Computed values

compound & space group & method & remark & calculated band gap [eV] \\
\hline
O₄PbZr & P2/c & r²SCAN+rVV10 & - & 2.33 \\
Hg4BeS5 & I-4 & HSE06 & - & 1.21 \\
Br₁₂MnTb₇ & R3̄ & r²SCAN & 4f levels left out & 0.50 \\
Al₂CTe & I4̄2d & HSE06 with spin-orbit coupling & - & 1.26 \\